Q: What does r2SCAN give for a Cr_Al center in L12 ScAl3 (remark: not checked against measurements)?
A: The relaxation volume is 2.3 Å³, the local moment on the solute is 3.6 μB, the change in the total moment from the defect is 4.0 μB, the slope of the formation energy with tensile biaxial strain in the (001) plane (minimum over orientations) is -23 meV/%, the slope of the formation energy with tensile biaxial strain in the (001) plane (maximum over orientations) is -19 meV/% and the slope of the formation energy with tensile strain under uniaxial stress along [100] (minimum over orientations) is -12 meV/%.

Q: What does ωB97X-D3(BJ) give for gaseous ZnMe2(OMe2) (name: (dimethyl ether)dimethylzinc)?
A: The Hirshfeld charge on the Zn atom is 0.43 e, the Hirshfeld charge on each methyl ligand is -0.28 e and the Hirshfeld charge on the dimethyl ether ligand is 0.12 e.

Q: What does r²SCAN-D4//ωB97X-D3(BJ) give for the gas-phase dissociative ionization e⁻ + Co(CO)(NO)(CNMe) → Co(NO)(CNMe) + CO⁺ + 2 e⁻ (CNMe: methyl isocyanide) (remark: not checked against measurements)?
A: The thermochemical threshold energy at 0 K is 15.80 eV.

Task: estimate the TASK result for an In vacancy near the interface of amorphous HfO2 on amorphous In3GaZn2O8 (3.2 Å into the amorphous In3GaZn2O8 from interface 1) (remark: one site in one model; the glass itself may hold the carrier; includes a wider rearrangement of the stack; the same calculation in HSE06 missed its lab check).
Answer: transition level above valence band of amorphous In3GaZn2O8 (+1/0) 0.45 eV and transition level above valence band of amorphous In3GaZn2O8 (0/-1) 0.25 eV

Q: What does PBEsol ΔSCF on r²SCAN+rVV10 geometries give for an N atom (bonded to 3 C; one of 2 alike) of intact adsorbed 1,3-dimethylimidazol-2-ylidene on Mo(110) with half a monolayer of O adsorbed at three-fold hollows in a (2×1) pattern (adsorbed at an areal density of 0.89/nm²) (remark: its lab check passed, but had no case like this)?
A: The core-level N 1s binding energy (from the Fermi level, calibrated to one measured line) is 400.75 eV.

Q: What does DLPNO-CCSD(T)/CBS//B3LYP-D4 plus ωB97M-V/SMD solvation give for the aqueous Si-Si bond oxidation reaction Si(OH)3-SiH3 + H2O2 (cluster model of silicon) (stepwise oxidative pathway, 1 M etchant, 3 added explicit waters) (remark: this method missed its lab check; the change with temperature is unreliable)?
A: The log10 of the Eyring rate per bond in s⁻¹ (80 °C, 1 mol/L of etchant) is -3.7.

Q: What does PBEsol on rescaled r²SCAN geometries give for cleavage on the (0001) plane of SiO2 (space group P3121) (α-quartz structure, cut between atomic planes 0.54 Å apart, with O outermost on both sides, reconstructed in a cell of 4.91 × 8.51 Å) (remark: not checked against measurements; may depend on the slab's thickness; the slab may have begun to change phase, so it may depend on the thickness)?
A: The relaxed work of separation (both faces together, for the lowest structure found in r2SCAN) is 0.863 J/m².

Q: What does r²SCAN with spin–orbit coupling give for Ru6Nb7B8 (space group P6/m) (after r2SCAN structural relaxation)?
A: The product ρλ of resistivity and mean free path (constant mean free path, along a) is 42.2 ×10⁻¹⁶ Ω m², the product ρλ of resistivity and mean free path (constant mean free path, along c) is 12.6 ×10⁻¹⁶ Ω m² and the product ρλ of resistivity and mean free path (constant mean free path, from the conductivity's mean over directions) is 23.7 ×10⁻¹⁶ Ω m².

Q: What does scalar-relativistic Hartree-Fock give for the isolated neutral Cr–Kr diatomic system (zero of energy at infinitely separated atoms, lowest electronic state obtained) (remark: not checked against measurements)?
A: The interaction energy (2 Å apart) is 3.506 eV, the interaction energy (2.2 Å apart) is 1.858 eV, the interaction energy (2.4 Å apart) is 1.057 eV, the interaction energy (2.6 Å apart) is 0.649 eV, the interaction energy (2.8 Å apart) is 0.424 eV and the interaction energy (3 Å apart) is 0.289 eV.

Task: estimate the r²SCAN on r²SCAN+rVV10 geometries result for a surface Rh atom (bonded to 9 Rh, and to Si of the adsorbate; level with the adsorbate-free surface's top heavy atom; one of 2 alike) beside reacted Si2Cl6 (split into 2 × Cl2Si (on Rh) and 2 × Cl (on Rh)) on clean Rh(111) (adsorbed at an areal density of 1.01/nm²) (remark: other products may be lower).
Answer: Bader charge of Rh (ground state) -0.43 e and Bader charge of Rh (with the core hole, counting its charge) -0.47 e

Task: estimate the r²SCAN with semicore states result for an O atom (bonded to 4 Zn at 1.93 to 2.02 Å) in In-Ga-Zn oxide (amorphous, 1:1:4 metal atomic ratio) (quenched, defect-free, sample ID 1) (remark: such values missed their lab check; a learned potential made the glass).
Answer: quadrupole coupling C_Q of ¹⁷O -2.65 MHz

Q: What does HSE06 give for a C_O center in alpha-Al2O3 (charge +3, spin 1/2, about C1 symmetry, nucleus: O with 4 Al at 1.85 to 1.97 Å, 2.52 Å from the atom with the most spin)?
A: The principal ¹⁷O hyperfine value (smallest in size) is -8.03 MHz, the principal ¹⁷O hyperfine value (middle in size) is -8.15 MHz, the principal ¹⁷O hyperfine value (largest in size) is -31.0 MHz and the core-polarization part of the isotropic ¹⁷O hyperfine coupling is 5.86 MHz.

Q: What does HISS give for V_O near the SiO2/4H-SiC interface, polar (0001) and (000-1) faces (2.5 Å from the C-face 4H-SiC (000-1) interface (interface 2) into the amorphous SiO2, bonded to 2 Si) (remark: one site in one model; one charge is only metastable; the same calculation in HSE06 missed its lab check)?
A: The transition level above valence band of 4H-SiC (0/-1) is 4.09 eV and the transition level above valence band of 4H-SiC (-1/-2) is 4.65 eV.

Q: What does LDA give for scandium-doped Hf0.5Zr0.5O2 in the polar Pca2_1 phase, Sc on 6.25% of cation sites with compensating V_O on 1.56% of O sites (Hf15Zr15Sc2O63 SQS (one configuration), (001) film strained biaxially by +2%, collective polarization reversal with role reversal of polar and spacer layers) (remark: not checked against measurements)?
A: The switching barrier is 23.6 meV per formula unit, the energy of the reversed state relative to the start, with the dopants left in place is 8.4 meV per formula unit and the spontaneous polarization (half the charge switched along c) is 46.9 μC/cm².

Task: estimate the r2SCAN result for an O atom (bonded to 1 Ga and 2 Zn at 1.82 to 1.99 Å) (the higher in coupling of 2 such) in a-GaZnO (Ga:Zn = 2:1) (quenched, defect-free, sample ID 1) (remark: such values missed their lab check; a learned potential made the glass).
Answer: quadrupole coupling C_Q of ¹⁷O 4.27 MHz and field-gradient asymmetry η 0.48

Task: estimate the RPBE//rev-vdW-DF2 result for adsorbed CH3CH(CH2)NC(CH3)NCH(CH3)CH3 on Al-terminated θ-CuAl2(001) (remark: the same calculation in rev-vdW-DF2 missed its lab check).
Answer: formation energy (against CH4(g), NH3(g) and H2(g)) 8.00 eV